First-principles data

Formula	Symmetry	Method	Result
KRhPaS3	Cmcm	r²SCAN	ε″ (interband, 3 eV) 6.5; ε″ (interband, 5 eV) 4.9
Sc3Cu4Ge2Si2	Immm	r²SCAN	ε″ (interband, 3 eV) 18; ε″ (interband, 5 eV) 9.8
Nb4AlB	P4/mcc	r²SCAN	ε″ (interband, 3 eV) 17; ε″ (interband, 5 eV) 13
BaPd2InSi	P4/nmm	r²SCAN	ε″ (interband, 0.5 eV) 68; ε″ (interband, 0.75 eV) 46; ε″ (interband, 1 eV) 36; ε″ (interband, 1.25 eV) 25; ε″ (interband, 1.5 eV) 16; ε″ (interband, 2 eV) 13